1. amorphous As35Ge15Se50: r2SCAN+rVV10 (remark: a learned potential made the glass) specific mass 4.42 g/cm³
2. melt-quenched amorphous 50Ta2O5·30Bi2O3·12Al2O3·8Nb2O5: r2SCAN+rVV10 (remark: a learned potential made the glass) isochoric specific heat capacity from harmonic phonons at 500 K 0.345 J/(g K), isochoric specific heat capacity from harmonic phonons at 600 K 0.357 J/(g K)
3. glassy Zr–Hf–La–O–N (29 at.% Zr, 3.5 at.% Hf, 2.1 at.% La, 60.2 at.% O and 5.2 at.% N): r2SCAN+rVV10 (remark: a learned potential made the glass) Cahill-Pohl minimum thermal conductivity at 300 K 0.99 W/m-K, high-temperature k_min from the Cahill model 1.1 W/m-K, longitudinal sound velocity 5.53 km/s, transverse sound speed c_T 2.84 km/s
4. melt-quenched amorphous 60.6HfO2·14.3Ta2O5·25.1SiO2: r2SCAN+rVV10 (remark: a learned potential made the glass) high-frequency dielectric constant 3.77, static permittivity ε_s 14.1
5. melt-quenched amorphous 57.8SnO2·11.1In2O3·20WO3·11.1ZnO: r2SCAN+rVV10 (remark: a learned potential made the glass) mean Z*_In 3.45 e, mean Z*_O -2.04 e, mean Z*_Sn 4.17 e, mean Z*_W 5.31 e, mean Z*_Zn 2.26 e
6. melt-quenched amorphous 89La2O3·11Al2O3: r2SCAN+rVV10 (remark: a learned potential made the glass; this method failed its lab check; its conductivities tend to be low) κ_AF at 300 K 0.717 W/m-K, coefficient of thermal diffusivity at 300 K 0.344 mm²/s
7. a-Co65Nb16B19: DFT (r2SCAN) (remark: a learned potential made the glass) isochoric specific heat capacity from harmonic phonons at 500 K 0.427 J/(g K), isochoric specific heat capacity from harmonic phonons at 600 K 0.434 J/(g K)
8. melt-quenched amorphous As50Te50: r2SCAN+rVV10 (remark: a learned potential made the glass; its conductivities tend to be high) Cahill-Pohl minimum thermal conductivity at 300 K 0.26 W/m-K, high-temperature k_min from the Cahill model 0.26 W/m-K, longitudinal sound velocity 2.24 km/s, transverse sound speed c_T 1.20 km/s
9. melt-quenched amorphous Ge32As20Te20Se28: r2SCAN+rVV10 (remark: a learned potential made the glass; its conductivities tend to be high) Cahill-Pohl minimum thermal conductivity at 300 K 0.30 W/m-K, high-temperature k_min from the Cahill model 0.31 W/m-K, longitudinal sound velocity 2.49 km/s, transverse sound speed c_T 1.38 km/s
10. amorphous Zn65In14Ge13Si8 oxide: r2SCAN+rVV10 (remark: a learned potential made the glass) Cahill-Pohl minimum thermal conductivity at 300 K 0.95 W/m-K, high-temperature k_min from the Cahill model 1.1 W/m-K, longitudinal sound velocity 5.07 km/s, transverse sound speed c_T 2.58 km/s
11. melt-quenched amorphous 25.8Al2O3·42.8HfO2·31.4SiO2: r2SCAN+rVV10 (remark: a learned potential made the glass; this method failed its lab check; its conductivities tend to be low) κ_AF at 600 K 0.970 W/m-K
12. melt-quenched amorphous Al40O60, Be_Al, mean over sites: hybrid DFT (HSE06) (remark: this method failed its lab check; a learned potential made the glass; the carrier often lies away from the defect) transition level ε(0/-1) measured from the VBM 0.94 eV, transition level ε(0/-1) measured down from the CBM 4.52 eV
13. melt-quenched amorphous 49.4ZnO·17.6Ga2O3·32.9SnO2: r2SCAN+rVV10 (remark: a learned potential made the glass) high-frequency dielectric constant 4.01, static permittivity ε_s 13.3
14. melt-quenched amorphous 68.1In2O3·31.9MgO: r2SCAN+rVV10 (remark: a learned potential made the glass; this method failed its lab check; its conductivities tend to be low) κ_AF at 100 K 0.441 W/m-K, κ_AF at 150 K 0.585 W/m-K, κ_AF at 200 K 0.686 W/m-K, κ_AF at 250 K 0.756 W/m-K, κ_AF at 400 K 0.860 W/m-K, κ_AF at 500 K 0.890 W/m-K
15. melt-quenched amorphous Ge16Te22Se62: r2SCAN+rVV10 (remark: a learned potential made the glass) static permittivity ε_s 12.6
16. amorphous C45H29Si26 at 1.862 g/cm³: DFT (r2SCAN) (remark: a learned potential made the glass) ε(0) 6.857
17. melt-quenched amorphous Si0.61Y0.39O1.381N0.283: r2SCAN+rVV10 (remark: a learned potential made the glass) high-frequency dielectric constant 3.25, static permittivity ε_s 11.0
18. melt-quenched amorphous 44.4ZrO2·32.1HfO2·14.2Nb2O5·9.3Y2O3: r2SCAN+rVV10 (remark: a learned potential made the glass; this method failed its lab check; its conductivities tend to be low) κ_AF at 100 K 0.445 W/m-K, κ_AF at 150 K 0.631 W/m-K, κ_AF at 200 K 0.767 W/m-K, κ_AF at 250 K 0.863 W/m-K, κ_AF at 400 K 1.02 W/m-K, κ_AF at 500 K 1.06 W/m-K
19. a-Ta52Mo38Ni10: DFT (r2SCAN) (remark: a learned potential made the glass; some cells are partly ordered) isochoric specific heat capacity from harmonic phonons at 500 K 0.180 J/(g K), isochoric specific heat capacity from harmonic phonons at 600 K 0.181 J/(g K)
20. melt-quenched amorphous Ga9Ge18Si13Se60: r2SCAN+D3 (remark: a learned potential made the glass) E_form -0.349 eV atom⁻¹
21. amorphous Si93Ca7 oxynitride with 51% N: r2SCAN+rVV10 (remark: a learned potential made the glass) Cahill-Pohl minimum thermal conductivity at 300 K 1.3 W/m-K, high-temperature k_min from the Cahill model 1.8 W/m-K, longitudinal sound velocity 7.96 km/s, transverse sound speed c_T 4.57 km/s
22. amorphous Zn58Ga32Si10 oxide: r2SCAN+rVV10 (remark: a learned potential made the glass) isochoric specific heat capacity from harmonic phonons at 500 K 0.601 J/(g K), isochoric specific heat capacity from harmonic phonons at 600 K 0.622 J/(g K)
23. melt-quenched amorphous 49.6Al2O3·13B2O3·22.8ZrO2·14.6CaO: r2SCAN with HSE06's shift (remark: a learned potential made the glass) calculated band gap energy by the Tauc method 5.714 eV, index of refraction at 633 nm 1.739
24. amorphous Si60Al34Na6 oxide: DFT (r2SCAN) (remark: a learned potential made the glass) ε(0) 4.828